DFT results

When rhombohedral Sc4Ag2NiAl intermetallic (R-3m) is calculated with SevenNet-0 (machine-learned potential), the second-order elastic constant C44 is 11.40 GPa, the Poisson's ratio νH in the Hill approximation is 0.420, the aggregate compressional wave velocity VP is 4.255 km s⁻¹, the transverse elastic wave velocity in the polycrystal is 1.577 km s⁻¹ and the Debye temperature ΘD from the average sound velocity is 199.4 K. When tetragonal Pd7Cu intermetallic (I4/mmm) (in the Ag7Cu lattice) is calculated with SevenNet-l3i5 (machine-learned potential), the second-order elastic constant C44 is 32.65 GPa, the Poisson's ratio νH in the Hill approximation is 0.345, the aggregate compressional wave velocity VP is 3.025 km s⁻¹, the transverse elastic wave velocity in the polycrystal is 1.472 km s⁻¹ and the Debye temperature ΘD from the average sound velocity is 190.2 K. When tetragonal V6WNb intermetallic (P4/mmm) is calculated with SevenNet-l3i5 (machine-learned potential), the second-order elastic constant C44 is 27.85 GPa, the Poisson's ratio νH in the Hill approximation is 0.431, the aggregate compressional wave velocity VP is 5.618 km s⁻¹, the transverse elastic wave velocity in the polycrystal is 1.962 km s⁻¹ and the Debye temperature ΘD from the average sound velocity is 274.1 K. We ran PET-OMAD-S (machine-learned potential) on tetragonal titanium indium silicide (Ti2InSi) (P4/mmm) (in the Ti2InGa lattice) and found that its second-order elastic constant C44 is 59.87 GPa, its Poisson's ratio νH in the Hill approximation is 0.333, its aggregate compressional wave velocity VP is 5.100 km s⁻¹, its transverse elastic wave velocity in the polycrystal is 2.553 km s⁻¹ and its Debye temperature ΘD from the average sound velocity is 333.1 K. When tetragonal ordered CsCaP0.5As0.5 (P4mm) is calculated with MACE-MPA-0 (machine-learned potential), the second-order elastic constant C44 is 7.70 GPa, the Poisson's ratio νH in the Hill approximation is 0.293, the aggregate compressional wave velocity VP is 3.312 km s⁻¹, the transverse elastic wave velocity in the polycrystal is 1.792 km s⁻¹ and the Debye temperature ΘD from the average sound velocity is 181.8 K. We ran vdW-DF2 on tetragonal In4AlP3Bi2 (I-4m2) and found that its second-order elastic constant C44 is 22.10 GPa, its Poisson's ratio νH in the Hill approximation is 0.294, its aggregate compressional wave velocity VP is 3.421 km s⁻¹, its transverse elastic wave velocity in the polycrystal is 1.847 km s⁻¹ and its Debye temperature ΘD from the average sound velocity is 191.9 K. We ran PBEsol on Rb5RhTeO2 (P4/mmm) and found that its second-order elastic constant C44 is 7.82 GPa, its highest spin magnetic moment among all atomic sites is 1.289 μ_B, its Poisson's ratio νH in the Hill approximation is 0.292, its aggregate compressional wave velocity VP is 3.016 km s⁻¹, its transverse elastic wave velocity in the polycrystal is 1.634 km s⁻¹ and its Debye temperature ΘD from the average sound velocity is 169.3 K. We ran SevenNet-l3i5 (machine-learned potential) on rhombohedral Pb5Sn2Se2Te5 (R3m) and found that its second-order elastic constant C44 is 33.39 GPa, its Poisson's ratio νH in the Hill approximation is 0.276, its aggregate compressional wave velocity VP is 3.030 km s⁻¹, its transverse elastic wave velocity in the polycrystal is 1.686 km s⁻¹ and its Debye temperature ΘD from the average sound velocity is 174.1 K. When Sc2PAs (R-3m) is calculated with MACE-MPA-0 (machine-learned potential), the second-order elastic constant C44 is 74.74 GPa, the Poisson's ratio νH in the Hill approximation is 0.219, the aggregate compressional wave velocity VP is 6.521 km s⁻¹, the transverse elastic wave velocity in the polycrystal is 3.913 km s⁻¹ and the Debye temperature ΘD from the average sound velocity is 477.3 K. When tetragonal Ta2Ag9Ni intermetallic (P4/mmm) (in the Ta2Pt9Ni lattice) is calculated with SevenNet-0 (machine-learned potential), the second-order elastic constant C44 is 54.35 GPa and the Poisson's ratio νH in the Hill approximation is 0.419. We ran PET-OMat-S (machine-learned potential) on rhombohedral Ti3NbC2N2 (R3m) and found that its second-order elastic constant C44 is 170.3 GPa, its Poisson's ratio νH in the Hill approximation is 0.250, its aggregate compressional wave velocity VP is 8.950 km s⁻¹, its transverse elastic wave velocity in the polycrystal is 5.167 km s⁻¹ and its Debye temperature ΘD from the average sound velocity is 785.8 K. When hexagonal BaPt3Cu2 intermetallic (P6/mmm) is calculated with PET-OMAD-S (machine-learned potential), the second-order elastic constant C44 is 57.25 GPa, the Poisson's ratio νH in the Hill approximation is 0.304, the aggregate compressional wave velocity VP is 3.992 km s⁻¹, the transverse elastic wave velocity in the polycrystal is 2.119 km s⁻¹ and the Debye temperature ΘD from the average sound velocity is 270.8 K.